Simulation summary

DFT-PBE gives MoReS2Te2 (Imm2, no. 44) a ΔH_f of -0.48 eV per atom.
DFT-PBE gives Nb2SC MAX phase(11-20) (P63/mmc, no. 194) (8.2 Å thick film) (remark: doubtful: it includes the strain energy of another functional's geometry) a specific surface energy of 1.96 J/m2.